Computed values

a-SiBCN (8 at.% H, Si28B24N54C8H10 supercell), one NH3 molecule, lowest-energy interstitial site of one cell, centre 1.95 Å from the nearest pristine host atom, shortest contact with the host N···B 1.61 Å, static configuration | r²SCAN+rVV10 (remark: the glass is a bond-switching model; for the intact gas, which may also react with the glass) | molecular Bader charge: 0.00 e | longest intramolecular bond length: 1.033 Å | max. glass-atom displacement: 0.53 Å | strain energy of the glass network: 1.18 eV
reaction CF3CO(g) + e⁻ → CF2CO⁺(g) + F⁻(g) + e⁻, parent molecule: trifluoroacetyl radical | B2GP-PLYP-D3(BJ)//ωB97X-D3(BJ) (remark: not checked against measurements) | reaction threshold energy from thermochemistry at 0 K: 9.76 eV
CoSi (cobalt monosilicide) (P213), Ag_Co defect | r²SCAN (remark: not checked against measurements) | formation energy relative to the most stable Ag site in the extreme Co-rich limit, where a native defect has zero formation energy: 1.60 eV | formation energy relative to the most stable Ag site in the extreme Si-rich limit, where a native defect has zero formation energy: 0.00 eV | E_f − E_f,min for Ag sites at mid-range chemical potentials: 0.00 eV
face-centered cubic gold, Si_Au defect | RPBE (remark: the same calculation in PBEsol missed its lab check) | isotropic elastic dipole (positive for lattice expansion): -2.0 eV
α-cristobalite SiO2(101) with 4.9 single silanols per nm², reaction O-SiMe3* + OH → O-SiMe2(CH2)* + H2O (hydrogen abstraction by a radical; following O-H* + SiMe3(NMe2) → O-SiMe3* + HNMe2; the grafted Si is bonded to one O of the surface), 1.63 nm² cell | rev-vdW-DF2//r²SCAN+rVV10 (remark: not checked against measurements; no saddle was found) | ΔE‡_overall, largest rise from any state to a subsequent one, desorption step included: 0.11 eV
wurtzite AlN with Ca on 16.7% of the cation sites and Si on 16.7% of the cation sites, (0001) film at -1% biaxial strain, one quasi-random Al32Ca8Si8N48 cell, single domain | r²SCAN+rVV10 (remark: functionals disagree widely) | clamped-ion e33: -0.50 C/m² | relaxed-ion minus clamped-ion piezoelectric constant e33: 1.34 C/m²
oxygen interstitial (O_i) in a-In-Ga-Zn-O with In:Ga:Zn = 10:1:1, net charge -1, bond distances: O-Zn 2.05 Å, O-In 2.19/2.29 Å | r²SCAN (remark: a learned potential made the glass; a lower form of another sort isn't counted) | q_Bader of that O: -0.95 e
SiH2Cl2 + HI → SiHCl2I + H2 (gas-phase protonolysis) | ωB97X-D3(BJ) | entropy of reaction at 298 K and 1 bar: -19.8 J/(mol K) | zero-point energy correction to the reaction enthalpy: -6.9 kJ mol⁻¹
Te-substituted InAs (F-43m, 3.7% Te occupancy on the As site, 6.6×10²⁰ cm⁻³), periodic dopant array, charge state q = 0, cell fixed to the undoped r2SCAN+rVV10 lattice, no SOC | r²SCAN (remark: not checked against measurements) | free-electron-to-donor ratio n/ND: 1
zinc-blende SiGe (F-43m), interstitial Cr, an ordered alloy, in its lowest form at each charge | DD-r²SCAN (remark: not checked against measurements) | trace of the relaxation volume tensor for q = +1, EF at the VBM: 11.1 Å³ | Ω_rel for q = +1 with EF at the conduction-band minimum: 8.5 Å³ | strain derivative of the defect formation energy, dE_f/dε, for biaxial tension in the (001) plane, q = +1, EF at the VBM: -78 meV/% | first derivative of the defect formation energy with respect to tensile strain, [110] uniaxial stress, q = +1, Fermi level pinned at the top of the valence band: -38 meV/%
a-InGaZnO (In:Ga:Zn = 1:1:2), O atom (bonded to 1 In and 2 Ga at 1.81 to 2.38 Å), defect-free, melt-quenched sample 2 | r²SCAN (remark: such values missed their lab check; a learned potential made the glass) | ¹⁷O quadrupolar coupling constant C_Q: 4.55 MHz | ηQ: 0.78
amorphous InGaZnO4 with a low mass density of 5.24 g cm⁻³, Ga atom (bonded to 5 O; 3.93 Å from the defect) at an O vacancy holding one H (charge +1; as H on metal; the missing O was bonded to 1 In, 1 Ga and 1 Zn; nearest metals In at 2.1 Å, Zn at 2.4 Å, Ga at 3.3 Å, In at 3.5 Å and Zn at 3.7 Å) | LAK on r²SCAN geometries (remark: such values missed their lab check; a learned potential made the glass; includes a lasting rearrangement of the glass) | ⁷¹Ga NMR quadrupolar coupling parameter C_Q: 17.6 MHz
monoclinic (P21/c) ZrO2 with Sn on 37.5% of the cation sites, stress-free, one quasi-random Zr20Sn12O64 cell | GGA-PBEsol (remark: not checked against measurements; the monoclinic phase is strongly distorted) | ⟨ε∞⟩: 5.11
gas-phase dissociative ionization e⁻ + Sn(hmds)2 → Sn(hmds) + hmds⁺ (rearranged) + 2 e⁻, hmds: bis(trimethylsilyl)amido | B2GP-PLYP-D3(BJ)//ωB97X-D3(BJ) (remark: not checked against measurements) | reaction threshold energy from thermochemistry at 0 K: 9.06 eV
MoCl5 adsorbed on the clean Ir(111) surface, not dissociated, surface concentration 0.98E14 cm-2 | r²SCAN+rVV10 | shortest Mo(adsorbate)-Ir(surface) bond length: 2.50 Å | shortest Cl(adsorbate)-Ir(surface) bond length: 2.38 Å | largest adsorption-induced change in Mo-Cl bond length: 0.350 Å
a free-standing (011) film of 8 cation layers cut from polar orthorhombic (Pca21) HfO2, polar axis c, with 1 HCl taken up on each face per 37 Å² cell | r²SCAN+rVV10 (remark: not checked against measurements) | E(parent bulk) − E(monoclinic P21/c bulk): 44.8 meV per cation
a single Ru adatom on bare TiN(111), ending in Ti | transition-state theory on rev-vdW-DF2 (remark: the same calculation in r2SCAN+rVV10 missed its lab check on barriers; the program warned about an electronic state) | jump rate per path along the easiest diffusion direction at 25 °C: 1.3e+08 s⁻¹ | jump rate per path along the easiest diffusion direction at 100 °C: 9.1e+08 s⁻¹ | jump rate per path along the easiest diffusion direction at 250 °C: 8.1e+09 s⁻¹ | jump rate per path along the easiest diffusion direction at 400 °C: 2.7e+10 s⁻¹
beta-trisilicon tetranitride, Re_Si defect, N↑ − N↓ equivalent to 1 μB at q = -4 and 2 μB at q = -5, higher-lying local minimum at q = -4 | HISS (remark: one charge is never the lowest (negative U); a lower electronic state was found; an unsure charge correction; such values missed their lab check) | Franck–Condon relaxation energy in charge state -4 after a vertical transition from charge state -5: 0.64 eV | Huang–Rhys S of the final charge state -4 after a vertical transition at the geometry of charge state -5: 11 | effective phonon energy ħΩ in charge state -4, along the -4/-5 configuration coordinate: 48 meV | Franck–Condon relaxation energy in charge state -5 after a vertical transition from charge state -4: 0.65 eV | Huang–Rhys S of the final charge state -5 after a vertical transition at the geometry of charge state -4: 11 | effective phonon energy ħΩ in charge state -5, along the -4/-5 configuration coordinate: 48 meV
gaseous SiCl(OEt), name: chloro(ethoxo)silicon | binary-encounter-Bethe (BEB) theory on Hartree-Fock orbitals with an ωB97M-V threshold (remark: not checked against measurements) | maximum total electron-impact ionization cross section: 12.6 Å² | E(σ_max) for electron-impact ionization: 74 eV
dissociative electron attachment to gas-phase SeOF4 yielding F⁻ and SeOF3 | r²SCAN-D4//ωB97X-D3(BJ) (remark: not checked against measurements) | reaction threshold energy from thermochemistry at 0 K: -0.35 eV
two Sc atoms substituting for Al, paired, at the 180° domain wall on (21-30) in wurtzite AlN, IDB* inversion domain boundary, kinks every 2½ unit cells, wall step by motion of these kinks, defect charge 0, positions (0.333, 0.667, 0) and (-0.333, 0.333, -0.5) in units of the nonpolar parent's lattice vectors, 1 defect per 82 Å² of wall | r²SCAN on r²SCAN+rVV10 geometries (remark: not checked against measurements) | highest overall energy barrier for domain-wall motion past the defect in the easier direction: 1.216 eV | overall energy barrier for the domain wall to pass the defect, harder direction: 1.216 eV | domain-wall motion barrier without the defect, for the same wall area: 1.027 eV
amorphous Al2O3 surface at a coverage of 7.2 OH per nm², surface Al atom (bonded to 4 O, and to O of the adsorbate; 1.5 Å below the adsorbate-free surface's top heavy atom) beside reacted HCHO (turned into CH3O2 (with OH from the slab, on Al)), surface concentration Γ = 0.90 nm⁻² | PBEsol ΔSCF on r²SCAN+rVV10 geometries (remark: one small patch, and a learned potential made the glass; the surface is metastable, as it has a lower form; other products may be lower) | Al 2p3/2 BE shift from the substrate signal: 0.45 eV
Fe (Im-3m), interstitial N at the 1/2⟨111⟩ edge dislocation, Burgers vector 1/2⟨111⟩, line along ⟨112⟩, glide plane (110), one defect per 7.0 Å of line | RPBE | shortest interatomic distance to N at the core: 1.87 Å | Löwdin atomic charge of N at the dislocation core: -0.92 e | distance r from the core center, most stable site: 1.8 Å | Voronoi excess volume of its most favourable core site before segregation: 5.7 %
gaseous NbF3, name: niobium trifluoride | binary-encounter-Bethe (BEB) theory on Hartree-Fock orbitals with an ωB97M-V threshold (remark: not checked against measurements; Hartree-Fock's electronic state may differ from DFT's; a ground state's spin is unsure) | σ_ion (total, electron impact, 10 eV): 0.0993 Å² | σ_ion (total, electron impact, 12 eV): 0.304 Å² | σ_ion (total, electron impact, 15 eV): 0.618 Å² | σ_ion (total, electron impact, 20 eV): 1.41 Å² | σ_ion (total, electron impact, 30 eV): 3.42 Å² | σ_ion (total, electron impact, 50 eV): 5.45 Å²